Simulation summary

compound & space group & system & theory & remark & binding energy to the dislocation (positive if they attract, Fermi level 0.17 eV above the valence band) [eV] & binding energy to the dislocation (positive if they attract, Fermi level 1.08 eV above the valence band) [eV] \\
\hline
GaAs & F-43m, no. 216 & Ga_As substitutional defect in the As core of a 60° full dislocation, Burgers vector 1/2⟨110⟩, line along ⟨110⟩, glide plane (111), core structure: glide set, with a 5/7 ring and a single period, one defect per 16.0 Å of line & HSE06 on r²SCAN geometries & the same calculation in r2SCAN missed its lab check in Si & 3.32 & 1.38 \\